Computed values

LDA run on Mn2Al3Si2 (No. 8), Al_i[0], cell size N_atoms = 35 finished: density of states within about 0.4 eV of the Fermi level = 0.438 states/eV per atom, net spin moment of the cell = 0.000 μB, largest spin moment on one atom = 0.000 μB
GGA-PBEsol run on Y2Fe3Al (R-3m), Hf substituting for Y, 1 in 8 finished: density of states within about 0.4 eV of the Fermi level = 0.961 states/eV per atom, spin polarisation near the Fermi level = -20.69 %, net spin moment of the cell = 14.51 μB, largest spin moment on one atom = 1.587 μB
r²SCAN run on fluorite-type NiSi2 finished: density of states within about 0.4 eV of the Fermi level = 0.284 states/eV per atom
r2SCAN+SOC run on CsCl-type RhIn (No. 221), Cd_In, 1 out of 16 finished: density of states within about 0.4 eV of the Fermi level = 0.448 states/eV per atom
HSE run on CaYPd6 (P4/mmm), neutral Ca vacancy, 32-atom cell finished: density of states within about 0.4 eV of the Fermi level = 0.410 states/eV per atom
GGA-PBEsol run on TiSi2 (No. 15) finished: density of states within about 0.4 eV of the Fermi level = 0.283 states/eV per atom
WC run on RhAl6Ge2 (No. 157) finished: density of states within about 0.4 eV of the Fermi level = 0.246 states/eV per atom
GGA-PBEsol run on Pt5SnSb (No. 123), V_Pt[0] (10-fold site), cell size N_atoms = 28 finished: density of states within about 0.4 eV of the Fermi level = 0.395 states/eV per atom
LAK run on Cr6AlP (Pm-3), neutral Al vacancy, 32-atom cell finished: density of states within about 0.4 eV of the Fermi level = 0.653 states/eV per atom
vdW-DF-cx run on CaPdAlSi2 (No. 119), V_Si[0], cell size N_atoms = 45 finished: density of states within about 0.4 eV of the Fermi level = 0.257 states/eV per atom
r2SCAN+SOC run on CaPt2Ga2 (No. 129), Ga_Ca[0], cell size N_atoms = 30 finished: density of states within about 0.4 eV of the Fermi level = 0.363 states/eV per atom
AM05 run on MnPdNiAu (No. 119) finished: density of states within about 0.4 eV of the Fermi level = 0.938 states/eV per atom, largest spin moment on one atom = 3.622 μB
vdW-DF2 run on La6In2C (No. 225), Cd_In, 1 out of 8 finished: density of states within about 0.4 eV of the Fermi level = 1.131 states/eV per atom
GGA-PBEsol run on YScCu (No. 157), V_Y[0], cell size N_atoms = 27 finished: density of states within about 0.4 eV of the Fermi level = 0.985 states/eV per atom
GGA-PBEsol run on Mg4ScSe5 (I4/mmm), Cd substituting for Mg (site 2 of 2), 1 in 20 finished: density of states within about 0.4 eV of the Fermi level = 0.233 states/eV per atom
r2SCAN+SOC run on TiF, O_F in a sheet, 1 out of 18 finished: density of states within about 0.4 eV of the Fermi level = 0.191 states/eV per atom